| compound | symmetry | case | method | mean atomic volume [Å³ per atom] |
|---|---|---|---|---|
| GeSi2O6 | C222, #21 | (001) plane strained biaxially by -3% | GGA-PBEsol | 14.3 |
| L11 NiCu | R-3m | - | GGA-PBEsol | 10.8 |
| MoHfN | I-4m2, #119 | - | PET-OMAD-S (machine-learned potential) | 13.2 |
| TiZnGa2 | P4/mmm | - | PET-OMat-S (machine-learned potential) | 15.4 |